First-principles data

compound  space group  theory  shear elastic modulus [GPa]  elastic modulus [GPa]
Al2Tb  Fd-3m, no. 227  r2SCAN  65  157
Ta3SiC  Cmcm  r2SCAN  134  343